Computed values

## single Te vacancy in a freestanding 2H-MoTe2 monolayer
r2SCAN+rVV10 results
remark: not checked against measurements
formation energy when neutral (from solid Te): 2.59 eV
formation energy when neutral (Mo-rich): 2.26 eV
formation energy when neutral (Te-rich): 2.59 eV

## In_S defect in a free-standing 2H-WS2 monolayer
rev-vdW-DF2 results
remark: not checked against measurements
formation energy when neutral (from solid In and α-S): 3.19 eV

## Br on Se's site in free-standing monolayer 1T-ZrSe2
rev-vdW-DF2 results
remark: depends on the cell's size; a lower bound, as the guest's own compounds aren't counted; not checked against measurements
formation energy when neutral (Zr-rich, with Br from solid Br): -2.27 eV
formation energy when neutral (Se-rich, with Br from solid Br): -0.32 eV

## Ge on Sn's site in free-standing monolayer 1T-SnSe2
HSE06 results
remark: a lower bound, as the guest's own compounds aren't counted; not checked against measurements
formation energy when neutral (Sn-rich, with Ge from diamond-structure Ge): 0.90 eV
formation energy when neutral (Se-rich, with Ge from diamond-structure Ge): -0.32 eV

## C adatom on a freestanding h-BN monolayer
r2SCAN+rVV10 results
remark: not checked against measurements
formation energy when neutral (from graphite): 6.63 eV

## Cr_S defect in a free-standing 2H-MoS2 monolayer
rev-vdW-DF2 results
remark: not checked against measurements
formation energy when neutral (from bcc Cr and α-S): 4.25 eV

## coplanar F_Se–V_Se defect pair in 2D 2H-WSe2 (free-standing monolayer)
HSE06 results
remark: the same atoms are lower as another defect; not checked against measurements
formation energy when neutral (from F2 gas and solid Se): 2.62 eV

## one Se adatom on unsupported puckered single-layer GeSe
rev-vdW-DF2 results
remark: not checked against measurements
formation energy when neutral (from solid Se): 0.62 eV
formation energy when neutral (Ge-rich): 0.91 eV
formation energy when neutral (Se-rich): 0.62 eV

## NH2-for-Se substitution in a suspended 2H-MoSe2 monolayer
rev-vdW-DF2 results
remark: not checked against measurements
formation energy when neutral (from N2 gas, H2 gas and solid Se): 1.26 eV

## C on Sn's site in free-standing monolayer 1T-SnS2
r2SCAN+rVV10 results
remark: a lower bound, as the guest's own compounds aren't counted; not checked against measurements
formation energy when neutral (Sn-rich, with C from graphite): 4.72 eV
formation energy when neutral (S-rich, with C from graphite): 3.34 eV

## P-for-S substitution in suspended single-layer penta-PdS2
r2SCAN+rVV10 results
remark: a lower bound, as the guest's own compounds aren't counted; not checked against measurements
formation energy when neutral (S-rich, with P from black P): 0.55 eV
formation energy when neutral (Pd-rich, with P from black P): 0.22 eV

## S-site P in free-standing GaS single layer
HSE06 results
remark: not checked against measurements
formation energy when neutral (from black P and α-S): 2.11 eV